DFT results

Q: What does DFT (PBEsol) give for Na2YSbTe4 (space group No. 10)?
A: The min. optical phonon freq. at Γ (imag. as negative) is 38.98 cm⁻¹.

Task: estimate the DFT (PBEsol) result for ZrV3C4 (space group No. 221).
Answer: min. optical phonon freq. at Γ (imag. as negative) 175.7 cm⁻¹

Task: estimate the DFT (PBEsol) result for Cr3FeAl4 (space group No. 123) (remark: not the ground state).
Answer: min. optical phonon freq. at Γ (imag. as negative) 133.8 cm⁻¹

Q: What does rVV10 give for TiWS2Te2 (space group No. 156)?
A: The min. optical phonon freq. at Γ (imag. as negative) is 21.57 cm⁻¹.

Task: estimate the DFT (PBEsol) result for La2TaNbSe8 (space group No. 5).
Answer: min. optical phonon freq. at Γ (imag. as negative) 41.74 cm⁻¹

Task: estimate the SevenNet-l3i5 (machine-learned potential) result for Hf4SnPbAs6 (space group No. 121) ((100) plane strained biaxially by -0.8%).
Answer: min. optical phonon freq. at Γ (imag. as negative) 18.39 cm⁻¹

Q: What does r2SCAN+D3(BJ) give for HfSn2S5Se (space group No. 156) (at the lattice parameters of HfTi2S5Se)?
A: The min. optical phonon freq. at Γ (imag. as negative) is 26.29 cm⁻¹.

Task: estimate the DFT (PBEsol) result for GaAl2Sb3 (space group No. 119).
Answer: min. optical phonon freq. at Γ (imag. as negative) 55.05 cm⁻¹, average κL at 300 K 31.17 W/m·K, phonon thermal conductivity perpendicular to the c-axis at 300 K 32.37 W/m·K and average lattice thermal conductivity of the isotopically pure crystal at 300 K 31.77 W/m·K

Task: estimate the DFT (PBEsol) result for CsKIn2Pb2 (space group No. 99) (shear strain of +1.12% between the [100] and [001] directions).
Answer: min. optical phonon freq. at Γ (imag. as negative) 29.06 cm⁻¹

Q: What does MACE-MPA-0 (machine-learned potential) give for LiIr2Ge2 (space group No. 139)?
A: The min. optical phonon freq. at Γ (imag. as negative) is -126.5 cm⁻¹.

Q: What does DFT (PBEsol) give for Hg2Zn3S2Te3 (space group No. 44) (uniaxially strained by +2% along [100])?
A: The min. optical phonon freq. at Γ (imag. as negative) is 11.45 cm⁻¹.

Q: What does DFT (PBEsol) give for Pd3PtPb4 (space group No. 6)?
A: The min. optical phonon freq. at Γ (imag. as negative) is 50.71 cm⁻¹.

Task: estimate the HSE06 hybrid DFT result for AgCuGa2O4 (space group No. 187).
Answer: min. optical phonon freq. at Γ (imag. as negative) 43.10 cm⁻¹

Q: What does PET-OMAD-S (machine-learned potential) give for Ga2AlBP4 (space group No. 160) (at the lattice parameters of Ga2AlBAs4)?
A: The min. optical phonon freq. at Γ (imag. as negative) is 69.18 cm⁻¹.

Task: estimate the DFT (PBEsol) result for Sc2GeSe (space group No. 194).
Answer: min. optical phonon freq. at Γ (imag. as negative) 82.76 cm⁻¹

Task: estimate the r2SCAN meta-GGA result for BNbO4 (space group No. 82).
Answer: min. optical phonon freq. at Γ (imag. as negative) -31.48 cm⁻¹